{"formula": "monoclinic AuGaSe2O8", "sg": "C2/m, #12", "xc": "HLE16", "me* [m_0]": 0.63}
{"formula": "La6As2Se3S", "sg": "C2", "case": "on the lattice of La6P2Se3S", "xc": "r2SCAN-L", "calculated band gap [eV]": 0.0}
{"formula": "orthorhombic CaNi2P2", "sg": "Fmmm, #69", "case": "lattice parameters set to SmNi2P2 values", "xc": "AM05+U", "density of electronic states g(E) within roughly 0.4 eV on either side of the Fermi level [states/eV per atom]": 0.516}
{"formula": "orthorhombic Zr4Pd4Li3Ag", "sg": "Imm2, #44", "xc": "r2SCAN", "volume [Å³/atom]": 17}
{"formula": "SrLaO4", "sg": "Cm", "xc": "PBEsol", "remark": "without LO-TO splitting", "highest optical phonon frequency at Γ [cm^-1]": 1022}
{"formula": "tetragonal rutile vanadium(IV) oxide", "xc": "r2SCAN+SOC", "net magnetization [μ_B/atom]": 0.3}
{"formula": "rhombohedral molybdenum(III) fluoride (MoF3)", "sg": "R-3c, #167", "xc": "mBEEF", "remark": "not the ground state", "calculated band gap [eV]": 2.1}
{"formula": "RuIn3", "sg": "P42/mnm", "case": "+2.4% shear strain between [001] and [110]", "xc": "vdW-DF-cx", "calculated band gap [eV]": 0.2}